Q: What does rev-vdW-DF2 give for inward F diffusion at the RuSi(110) surface (CsCl structure, Ru/Si termination) (1.4 F atoms/nm², from its most stable site up to 2.15 Å deep to that 2.15 to 4.3 Å deep) (remark: not checked against measurements; the shallow and deep sites lie at nearly one depth; a host atom moved far off its site; metastable, as a structure with a displaced host atom lies lower; rough, as the saddle is mainly a motion of other atoms)?
A: The zero-point correction to the barrier is -0.01 eV and the rate prefactor (300 °C) is 5.3e+12 s⁻¹.